Calculated properties

crystal; space group; system; theory; remark; result; measured
ordered Hf0.5Zr0.5O2; Pc, No. 7; (Si_Hf–Ta_Hf) defect complex, alloy with ordered site occupancies, energetically preferred defect structure taken separately for each charge; HSE06; not checked against measurements; "variation in defect formation energy with Fermi level at the top of the valence band, charge state -1, isotropic volume change of -1.5% 39 meV; variation in defect formation energy with Fermi level at the top of the valence band, charge state -1, isotropic volume change of +1.5% -47 meV; change in defect formation energy at -2% biaxial strain in the (001) plane for charge state -1, with the Fermi level at the VBM 222 meV; change in defect formation energy at +2% biaxial strain in the (001) plane for charge state -1, with the Fermi level at the VBM -338 meV; ΔE_f (q = -1, E_F = E_VBM) at -1% strain under uniaxial stress along [100] 48 meV; ΔE_f (q = -1, E_F = E_VBM) at +1% strain under uniaxial stress along [100] -68 meV"; -
hafnium adatom on magnesium (0001); -; -; transition-state theory on RPBE with r2SCAN+rVV10's prefactor; "the same calculation in r2SCAN+rVV10 missed its lab check on barriers; the adatom is partly embedded, or the surface buckles under it; only a scale, as the barrier is under 3 kT"; "hopping rate per path in the easiest direction at 25 °C 7.1e+10 s⁻¹; hopping rate per path in the easiest direction at 100 °C 1.2e+11 s⁻¹; hopping rate per path in the easiest direction at 250 °C 2.3e+11 s⁻¹; hopping rate per path in the easiest direction at 400 °C 3.3e+11 s⁻¹"; -
hexagonal cobalt (Co); P63/mmc, No. 194; (30-34) surface plane, non-reconstructed, misoriented from (10-11), terraces capped by a narrowly spaced plane pair, energetically preferred edge termination at the PBEsol level, its lowest-coordination site being Co with 7 nearest neighbors; r2SCAN+rVV10 on rescaled PBEsol geometries; "not checked against measurements; a single point with large forces left, so relaxing it would change the energy"; surface energy per unit area 2.92 J/m^2; Co (phase not stated): mean surface energy = 2.282 J/m² (high temperature, printed temperature unit doubtful)
chlorine-passivated Si(100)-2×1 surface with one chlorine atom on each dimer atom; -; etch step (*Si)2(*SiCl)SiCl + ClF(g) → (*Si)2SiClF + *SiCl2 (ClF breaking the Si-Si dimer bond), A_cell = 1.18 nm²; HSE06-D3(BJ)//r2SCAN+rVV10; "its k-points omit Γ, so the gap may be too wide; the molecule's second half may instead land elsewhere or escape"; calculated thin-slab band gap including surface states with the products adsorbed 2.04 eV; -
loss of one H atom from adsorbed CH2OH to the Ir(100) surface, leaving CHOH* and H*; -; -; rev-vdW-DF2; the saddle is mainly another motion than the bond's breaking; "carbon-hydrogen distance in the activated complex (bond being broken) 1.15 Å; magnitude of the imaginary frequency at the transition state in the rigid-slab approximation 128 1/cm; Bader charge on the adsorbate in the transition state (net) 0.00 e; ZPVE correction to the forward barrier height -0.08 eV"; -
cubic tantalum carbide (TaC); Fm-3m, No. 225; P_i migration, host C pushed off its site and replaced by P in the relaxed initial state; RPBE on rescaled r2SCAN geometries; "not checked against measurements; the small cell strains the interstitial, raising its energy; the small cell strains the saddle, raising its energy; reaching this path from the most stable site may cost more"; "migration energy for three-dimensional diffusion excluding zero-point energy 2.66 eV; E_m for 3D diffusion (incl. r2SCAN ZPE) 2.65 eV"; -
uncovered GaN(10-10); -; "band of the antisymmetric deformation of CH3 bonded to N (mixed with the umbrella of CH3 bonded to N; 17 modes per cell) at the reacting site after the step Hf(NMe2)4 → Hf(NMe2)3* + NMe2*, 1.0 nm² per periodic cell"; r2SCAN+rVV10; "not checked against measurements; the product may have lower forms"; infrared intensity per cell for polarization perpendicular to the surface 20 km/mol; -
AlCpI adsorbed on Al/Cu-terminated η2-CuAl(001) (axes b < c < a); -; -; rev-vdW-DF2; an adsorbate has partly split; "net charge of the adsorbed species by Bader analysis -0.03 e; ΔΦ_ads at an area of 1.23 nm² per adsorbate -0.30 eV; highest adsorbate normal-mode frequency (harmonic approximation) 3155 1/cm"; -
a-Al2O3 (7.2 OH/nm²); -; C atom (bonded to 3 H and C) of intact adsorbed BuPO3H2, coverage = 0.45/nm2; PBEsol ΔSCF on r2SCAN+rVV10 geometries; "not checked against measurements; one small patch, and a learned potential made the glass; the surface is metastable, as it has a lower form"; core-level C 1s binding-energy shift (relative to C bonded to 3 H and C in gaseous BuPO3H2) -0.84 eV; -
wurtzite beryllium oxide; -; (F_O–Li_Be) defect complex, minimum-energy configuration at every charge state; HSEsol; not checked against measurements; "ε(+1/0) − E_v 0.15 eV; d(E_T − E_V)/dp, +1/0 level -8 meV/GPa; shift per unit pressure of the (+1/0) trap depth measured from the conduction band edge, E_C − E_T 57 meV/GPa"; -
α-cristobalite SiO2(101) with 2.4 OTMS and 2.4 OH per nm²; -; reaction O-H* + AlMe3 → O-AlMe2* + CH4 (first ligand exchange), A_cell = 1.63 nm²; transition-state theory on HSE06-D3(BJ)//r2SCAN+rVV10; r2SCAN+rVV10 missed its lab check on barriers; "base-10 log of the elementary-step rate constant, in s⁻¹, from the adsorbed initial state at 300 °C 7.7; base-10 log of the elementary-step rate constant, in s⁻¹, from the adsorbed initial state at 400 °C 8.2"; -
a free-standing (10-10) film of 6 cation layers cut from wurtzite (P63mc) ZnO; -; 2×1 cell, bare, doped with 1 Ga for Zn and 1 N for O per 34 Å² cell, dopants in the second cation layer; r2SCAN+rVV10; this method missed its lab check; Ga segregation energy relative to the film center, negative when favorable -0.099 eV per Ga; -
Mg/Zr co-substituted wurtzite-type AlN with cation fractions x_Mg = 25% and x_Zr = 25% and the dopants successively filling adjacent cation planes normal to [0001]; -; Al24Mg12Zr12N48 cell relaxed to zero stress, spatially uniform P reversal passing through the layered hexagonal configuration; LDA; not checked against measurements; "switching barrier E_b 35.3 meV per formula unit; total energy change on polarization reversal with the dopant configuration frozen 0.0 meV per formula unit; P_sp (half the switching charge along c) 117.9 μC cm⁻²"; -
clean hexagonal La2O3(0001); -; "surface O atom (bonded to 4 La; 0.7 Å below the adsorbate-free surface's top heavy atom) beside intact adsorbed aniline, coverage = 0.83/nm2"; r2SCAN on r2SCAN+rVV10 geometries; -; Bader charge on O in the ground state -1.36 e; -
β-Si3N4(0001) terminated by 6.0 NH2 and 6.0 NH per nm², dosed with 5.3 HCl per nm²; -; one impact of a neutral 50 eV Ar atom, θ_i = 0°, aimed at a spot 0.1 Å from the highest-lying Si atom, trajectory line 1.22 Å from H lying 4.1 Å above the top and 0.33 Å from H lying 3.1 Å above the top, T = 0 K, depth counted down from the host's highest atom, negative above it; r2SCAN molecular dynamics; one trajectory, not a mean; "depth of the impinging particle after 24.3 fs of simulation time -3.52 Å; depth of the impinging particle after 30.1 fs of simulation time -2.95 Å; depth of the impinging particle after 63.2 fs of simulation time -0.06 Å; depth of the impinging particle after 150.1 fs of simulation time -0.01 Å; depth of the impinging particle after 273 fs of simulation time -3.01 Å; depth of the impinging particle after 379.4 fs of simulation time -5.65 Å"; -
gaseous Zn(OSiH3); -; name: (siloxo)zinc; G0W0@ωB97X-D3(BJ)//ωB97X-D3(BJ); not checked against measurements; "negative of the energy of occupied level 1 relative to vacuum, counted from the highest, degenerate levels grouped 9.0 eV; negative of the energy of occupied level 2 relative to vacuum, counted from the highest, degenerate levels grouped 10.8 eV; negative of the energy of occupied level 3 relative to vacuum, counted from the highest, degenerate levels grouped 11.0 eV; negative of the energy of occupied level 4 relative to vacuum, counted from the highest, degenerate levels grouped 12.9 eV; negative of the energy of occupied level 5 relative to vacuum, counted from the highest, degenerate levels grouped 12.9 eV; negative of the energy of occupied level 6 relative to vacuum, counted from the highest, degenerate levels grouped 13.6 eV"; -
hexagonal pentatitanium trisilicide (Ti5Si3); P63/mcm, No. 193; Ga diffusion via vacancies, Ti-site substitutional–vacancy pair, vacancy also on the Ti site; optB86b-vdW on r2SCAN geometries; "not checked against measurements; an upper bound; activation energies built on it missed their lab check"; "activation energy for migration in the [001] direction 2.39 eV; upper limit on the migration energy for diffusion in all three dimensions 2.80 eV; energy of the highest solute–vacancy exchange transition state above the lowest-energy solute–vacancy pair 0.74 eV"; -
MeOH adsorbed on Pt(111), with a quarter layer of O in fcc hollows (2×2); -; associative (non-dissociative) adsorption at 0.94 nm⁻²; r2SCAN+rVV10; -; "substrate deformation energy E_def,sub 0.06 eV; energy cost of distorting the adsorbate from its free geometry to its adsorbed geometry 0.02 eV; interaction energy of the deformed adsorbate and surface -0.86 eV; nonlocal dispersion component of E_ads -0.27 eV; zero-point energy change upon adsorption (ΔZPE) 0.06 eV; harmonic wavenumber of the highest-frequency adsorbate mode 3666 1/cm"; -
clean Rh(111); -; "Cl atom (bonded to P; one of 2 alike) of intact adsorbed PCl3, coverage = 1.01/nm2"; PBEsol ΔSCF on r2SCAN+rVV10 geometries; "its lab check passed, but had no case like this; at best metastable, as a reacted form is lower"; Cl 2p3/2 binding energy (referenced to the Fermi level, calibrated to one measured line) 199.11 eV; -
initially bare cubic TaN(100), then modified (N replaced by 3 F: 1.3 per nm²); -; recoil ejection of F from the surface, single trajectory, topmost F bonded to 1 surface Ta atom and given 6.3 eV of kinetic energy along the outward normal, 0.77 nm² supercell, T = 0 K; r2SCAN molecular dynamics; the fragment may still share charge with the slab where its flight was stopped; "fluorine height increase Δh at 7.01 fs 0.54 Å; fluorine height increase Δh at 15.27 fs 1.07 Å; fluorine height increase Δh at 23.46 fs 1.51 Å; fluorine height increase Δh at 34.96 fs 2.04 Å; fluorine height increase Δh at 47.8 fs 2.58 Å"; -
Er in place of Al at the 180° domain wall on (11-20) in wurtzite AlN; -; the armchair inversion boundary, charge 0, one defect per 107 Å² of wall, wall moving held flat; PBEsol on r2SCAN+rVV10 geometries; not checked against measurements; "activation energy for the domain wall to step through the defect (easier direction) 1.688 eV; ΔE‡ of the domain-wall step through the defect, harder direction 1.688 eV; E_a for domain-wall motion past the defect (overall, easy direction) 1.960 eV; largest overall uphill energy for the domain wall to get past the defect, harder of the two directions 1.960 eV; domain-wall propagation barrier in the absence of the defect, at equal wall area 1.873 eV"; -
amorphous InGaZnO4 with a surface OH density of 6.9 nm⁻²; -; "band of the Ga-O stretch of O bonded to Ga, In and Sn (mixed with the Sn-O stretch of O bonded to Ga, In and Sn; one mode per cell) at the reacting site before the step O-SnMe3* + H2O → O-SnMe2(OH)* + CH4 (earlier: SnMe4 binds at O-H and loses Me as CH4), 1.2 nm² per periodic cell"; r2SCAN+rVV10; "such values missed their lab check in r2SCAN+rVV10; one small patch, and a learned potential made the glass"; "harmonic frequency ω 667 1/cm; harmonic wavenumber after deuteration (H → D) 677 1/cm"; -
In-Ga-Zn oxide (amorphous, 3:1:1 metal atomic ratio); -; "O atom (bonded to 2 In and 1 Zn; 2.79 Å from the defect) at an O vacancy (charge +2; the missing O was bonded to 3 In and 1 Zn; nearest metals In at 2.5 Å, In at 2.6 Å, Zn at 2.7 Å, In at 2.9 Å and In at 3.4 Å)"; LAK on r2SCAN geometries; "such values missed their lab check; a learned potential made the glass"; ¹⁷O quadrupolar coupling constant C_Q 2.62 MHz; -
In-Ga-Zn oxide (amorphous, 10:1:1 metal atomic ratio); -; O atom (bonded to 3 In at 2.09 to 2.21 Å) (the lower in coupling of 2 such), quenched structure 5, no defects; r2SCAN with semicore states; "such values missed their lab check; a learned potential made the glass"; ¹⁷O quadrupolar coupling constant C_Q 3.21 MHz; -